DFT results

At the r2SCAN+rVV10 level, CsAu2AsSe4 (space group I222) shows an atomic volume of 30.9 Å3/atom.
At the r2SCAN+U+rVV10 level, RbMnInCl4 (space group P21/m) shows an atomic volume of 29.4 Å3/atom.